Simulation summary

r2SCAN+rVV10 predicts that a Pca2_1 Hf0.5Zr0.5O2 (011) slab in vacuum (8 cation layers) (polar along c, Hf and Zr ordered in alternate layers, after adsorption of 3 H2O on each face of the 37 Å² cell) (remark: not checked against measurements; sensitive to the arrangement of H) has a vacuum level at the polarization's positive face minus that at its negative face of -2.30 eV.
HSE06-D3(BJ)//r2SCAN+rVV10 gives the reaction O-H* + HfCl4 → O-HfCl3* + HCl at a full inhibitor layer of acetylacetone (enol) (bound by Hacac + OH* → C5H7O2* + H2O; 2.8 per nm²) on wurtzite CoO(0001) with 5.7 bridging OH per nm² (a model of native cobalt oxide) (lateral cell area: 1.40 nm²) (remark: not checked against measurements; from a constrained structure, not a true saddle; the products lie above the transition state) a transition-state energy (relative to the separated reactants) of -1.60 eV and a shift of the transition-state energy by the inhibitor (inhibited less uninhibited surface, each at its best site) of 1.11 eV.